Crystal, Space group, Case, Functional, Remark, Result
Y5Fe2, C2/c, -, r²SCAN, -, unit-cell edge length a 15.89 Å; b 6.300 Å; cell parameter along the c axis 7.021 Å; density ρ 5.295 g/cm3; mean distance to the closest neighbouring atom 2.690 Å; cell angle beta (conventional cell) 96.86 °
majindeite (Mg2Mo3O8), -, "silicon incorporated on the magnesium sublattice (Si(Mg)) (4-fold site), 1 in 4", r²SCAN, doubtful: this method may have relaxed the cell to another structure than the given one, unit-cell edge length a 5.686 Å; cell parameter along the c axis 10.34 Å; average bond length at the dopant site (4 nearest neighbors) 1.648 Å; relative change in mean atomic volume -2.406 %